{"compound": "amorphous InGaZnO4 cooled from the melt at 270 K/ps", "system": "In atom (bonded to 5 O; 3.55 Å from the defect) at an O vacancy (charge 0; the missing O was bonded to 2 In and 1 Ga; nearest metals Ga at 1.6 Å, In at 1.7 Å, In at 2.5 Å, In at 3.5 Å and In at 3.5 Å)", "method": "DFT (r2SCAN)", "remark": "not checked against measurements; a learned potential made the glass; with the core hole its sign may differ", "In 1s binding energy shift in the initial-state approximation, relative to the In mean in the pristine film [eV]": 0.11, "initial-state contribution to the In 1s binding energy shift, referenced to the same atom with no defect present [eV]": 0.13}
{"compound": "In-Ga-O in the amorphous phase (In:Ga at. ratio 3:1)", "system": "In atom (with a share of the trapped electrons; neighbours O at 2.05, 2.12 and 2.13 Å; nearest metal In at 2.84 Å; 2.87 Å from the defect) at interstitial H (charge -1; as a hydroxyl; nearest metals In at 2.6 Å, In at 2.7 Å, In at 2.8 Å, In at 2.9 Å and In at 3.1 Å)", "method": "DFT (r2SCAN)", "remark": "not checked against measurements; a learned potential made the glass; it may ionize in a larger cell; metals trap two of the electrons, and in HSE06 such forms are almost never as stable as charge +1; without the cell's charged background, about 0.2 eV higher per unit of positive charge; with the core hole its sign may differ", "In 1s binding energy shift in the initial-state approximation, relative to the In mean in the pristine film [eV]": 0.27, "initial-state contribution to the In 1s binding energy shift, referenced to the same atom with no defect present [eV]": 0.36}